We ran r2SCAN+U on Na₂Fe₄CrV₅O₁₆ in C222₁ and found that its bulk elastic modulus is 185 GPa.